isotropic Eliashberg theory in r2SCAN run on Dy₂InGe₂ (P4/mbm) finished: superconducting transition temperature from isotropic Eliashberg theory = 1.9 K
isotropic Eliashberg theory in r2SCAN run on Nb₅In (Cmmm) finished: superconducting transition temperature from isotropic Eliashberg theory = 3.4 K